RPBE on r2SCAN+rVV10 geometries predicts that single Fe atom on freestanding pristine monolayer 1T-ZrS$_{2}$ (remark: the same calculation in r2SCAN+rVV10 missed its lab check) has an E$_{bind}$ at the most favourable binding site, free-atom reference, positive when bound of 3.58 eV and a transition-state energy for penetration relative to the free atom of -0.97 eV. RPBE on r2SCAN+rVV10 geometries predicts that one Na atom on free-standing nanoporous graphene with a F-terminated one-ring pore (6 C atoms removed, 6 rim atoms each bonded to one F) (remark: the same calculation in r2SCAN+rVV10 missed its lab check) has an E$_{bind}$ at the most favourable binding site, free-atom reference, positive when bound of 1.04 eV, a transition-state energy for penetration relative to the free atom of -0.66 eV, a relative energy of the deepest site (zero: adatom on pristine sheet) of -0.60 eV and an energy change from an adatom on the pristine sheet to the transition state for crossing the sheet of -0.22 eV. RPBE on r2SCAN+rVV10 geometries predicts that one Ag atom on free-standing graphene with a four-atom hole (one C and its three neighbours) whose 6 rim atoms each carry one H (remark: the same calculation in r2SCAN+rVV10 missed its lab check) has an E$_{bind}$ at the most favourable binding site, free-atom reference, positive when bound of 0.00 eV, a transition-state energy for penetration relative to the free atom of 0.99 eV, a relative energy of the deepest site (zero: adatom on pristine sheet) of -0.25 eV and an energy change from an adatom on the pristine sheet to the transition state for crossing the sheet of 0.75 eV. r2SCAN+rVV10 predicts that single Bi atom on freestanding 1T-SnS$_{2}$ monolayer with one S vacancy in the top S layer (remark: this method missed its lab check) has an E$_{bind}$ at the most favourable binding site, free-atom reference, positive when bound of 2.25 eV, an energy at the most stable site relative to bulk Bi of 0.30 eV and a relative energy of the deepest site (zero: adatom on pristine sheet) of -1.51 eV. r2SCAN+rVV10 predicts that 1T-TiS$_{2}$ monolayer, free-standing, with adjacent upper-face and lower-face S vacancies at minimum separation and one W atom (remark: this method missed its lab check; the empty opening is metastable; a lower state that displaces an atom of the sheet isn't counted) has an E$_{bind}$ at the most favourable binding site, free-atom reference, positive when bound of 5.65 eV, an energy at the most stable site relative to bulk W of 2.71 eV and a relative energy of the deepest site (zero: adatom on pristine sheet) of -0.23 eV. rev-vdW-DF2 on r2SCAN+rVV10 geometries gives single Na atom on freestanding monolayer 1H-WSe$_{2}$ with a V_W defect (remark: the same calculation in r2SCAN+rVV10 missed its lab check) an E$_{bind}$ at the most favourable binding site, free-atom reference, positive when bound of 2.29 eV, a transition-state energy for penetration relative to the free atom of -1.14 eV, a relative energy of the deepest site (zero: adatom on pristine sheet) of -1.77 eV and an energy change from an adatom on the pristine sheet to the transition state for crossing the sheet of -0.61 eV. RPBE on r2SCAN+rVV10 geometries predicts that single W atom on freestanding 1T-PtS$_{2}$ monolayer with one S vacancy in the top S layer (remark: the same calculation in r2SCAN+rVV10 missed its lab check; a lower state that displaces an atom of the sheet isn't counted) has an E$_{bind}$ at the most favourable binding site, free-atom reference, positive when bound of 5.19 eV. RPBE on r2SCAN+rVV10 geometries gives one Au atom on free-standing nanoporous graphene with a H-terminated one-ring pore (6 C atoms removed, 6 rim atoms each bonded to one H) (remark: the same calculation in r2SCAN+rVV10 missed its lab check) an E$_{bind}$ at the most favourable binding site, free-atom reference, positive when bound of 0.21 eV, a transition-state energy for penetration relative to the free atom of 1.44 eV, a relative energy of the deepest site (zero: adatom on pristine sheet) of -0.42 eV and an energy change from an adatom on the pristine sheet to the transition state for crossing the sheet of 1.23 eV.